Formula  System  Method  Remark  log10 of the ratio of the uptake rate on Rh(111) to that on SiO2 at 250 °C  log10 of the ratio of the uptake rate on Rh(111) to that on SiO2 at 400 °C  log10 of the ratio of the uptake rate on Rh(111) to that on SiO2 at 550 °C
bare Rh(111) versus amorphous SiO2 with 4.1 OH per nm²  initial uptake of MoOCl4 with no inhibitor, precursor at 10 Pa  transition-state theory on r2SCAN+rVV10 (no better than guessing on published processes)  this method missed its lab check on sticking probabilities; first steps on ideal surfaces, not a film's selectivity; one patch of a glass that a learned potential made; the slab has a lower form; this approach missed its lab check on selectivity; uptake on Rh(111) may be too high  1.2  1.8  2.3